compound  space group  case  method  remark  defect formation energy [eV]
calcium lanthanum palladium arsenide CaLaPd₅As₂  P4/mmm  neutral As self-interstitial, 36-atom cell, μ_i = μ_i(pure element)  MACE-MPA-0 (machine-learned potential)  -  1.58
Ag₉In₂Bi intermetallic  P4/mmm  neutral In-site vacancy, 24-atom cell, μ_i = μ_i(pure element)  r2SCAN+SOC  doubtful: it includes the strain energy of another functional's geometry  1.00
Au₂AgCuIn₂ intermetallic  P4̄m2  neutral H in an interstitial position, 24-atom cell, μ_i = μ_i(pure element)  BEEF-vdW  doubtful: it includes the strain energy of another functional's geometry  1.20
K3ReC4N4O2  P-1  neutral C vacancy (site 2 of 2), 28-atom cell, from the pure elements  r2SCAN  -  1.56
ZnO (zinc oxide)  Pbca  neutral Zn-site vacancy, supercell of 32 atoms, under zinc-rich conditions  HSE06  doubtful: it includes the strain energy of another functional's geometry  7.02
Zr₅TiZn₆ intermetallic  Cmmm  neutral Ti on the Zn site (next to 1 Ti, 6 Zn and 7 Zr), 36-atom cell, μ_i = μ_i(pure element)  HSE06  doubtful: it includes the strain energy of another functional's geometry  1.37
Ca₂ZnGa₇ intermetallic  P4̄m2  neutral C in an interstitial position, 30-atom cell, μ_i = μ_i(pure element)  HSE06  doubtful: it includes the strain energy of another functional's geometry  3.04
AuInSn intermetallic  Cm  neutral Sn self-interstitial, 36-atom cell, μ_i = μ_i(pure element)  HSE06  doubtful: it includes the strain energy of another functional's geometry  1.76
V₃Mo intermetallic  Fm3̄m  neutral vanadium-site vacancy (next to 4 Mo and 4 V), supercell of 32 atoms, under vanadium-rich conditions  LDA  doubtful: it includes the strain energy of another functional's geometry  3.25
Rh8Pt3  C2/m  neutral Rh vacancy (site 2 of 4), 33-atom cell, Rh-rich  r2SCAN  -  1.24
Mg₅Pt₂ intermetallic  P1̄  neutral Mg-site vacancy (next to 4 Mg and 4 Pt), supercell of 28 atoms, under platinum-rich conditions  r2SCAN  -  0.86
sodium ruthenium bismuth oxide NaRuBi₂O₆  R3  neutral Ru on the Bi site (site 1 of 2), 30-atom cell, μ_i = μ_i(pure element)  HSE06  doubtful: it includes the strain energy of another functional's geometry  1.12
Mg₂Sc₃Ag₃ intermetallic  C2/m  neutral Sc-site vacancy (next to 8 Ag and 6 Sc), 32-atom cell, μ_i = μ_i(pure element)  PET-OMat-S (machine-learned potential)  -  1.47
Ta₃NbW₄ intermetallic  Pmmm  neutral Nb on the Ta site (site 1 of 2), 32-atom cell, μ_i = μ_i(pure element)  PET-OMAD-S (machine-learned potential)  -  0.12
TiNbZn2  P4/mmm  neutral Ti vacancy, 32-atom cell, from the pure elements  r2SCAN  -  2.66
InAl₂N₂P  Cm  neutral N-site vacancy (site 3 of 4), 36-atom cell, μ_i = μ_i(pure element)  mBEEF  doubtful: it includes the strain energy of another functional's geometry  3.57
alpha-K₃NiO₂  -  neutral H in an interstitial position, 24-atom cell, μ_i = μ_i(pure element)  mBEEF  doubtful: it includes the strain energy of another functional's geometry  0.22
Ti₃TaGe₂Si₆  C222  neutral Ti-site vacancy (next to 4 Ge and 6 Si), 48-atom cell, μ_i = μ_i(pure element)  HSE06  doubtful: it includes the strain energy of another functional's geometry  3.78
ScMnFe4  F-43m  neutral Sc-on-Fe antisite, 24-atom cell, from the pure elements  r2SCAN+rVV10  -  0.70
zirconium gallium tin nitride Zr₄GaSnN₂  P6̄m2  neutral Ga on the Zr site (site 1 of 2), 32-atom cell, μ_i = μ_i(pure element)  HSE06  doubtful: it includes the strain energy of another functional's geometry  3.76
ScHf₃Al₈ intermetallic  P3m1  neutral N in an interstitial position, 36-atom cell, μ_i = μ_i(pure element)  TM  doubtful: it includes the strain energy of another functional's geometry  -0.89
Ga₆NP₃As₂  Pm  neutral Ga on the P site (site 3 of 3), 24-atom cell, μ_i = μ_i(pure element)  LDA  doubtful: it includes the strain energy of another functional's geometry  1.79
Ca2NbPt3Ge4  P-4m2  neutral Pt-on-Ge antisite (site 2 of 3), 30-atom cell, from the pure elements  PBEsol  -  0.70
Na₂TlPS₄  I4̄2m  neutral P on the Na site, 32-atom cell, μ_i = μ_i(pure element)  SevenNet-l3i5 (machine-learned potential)  -  3.66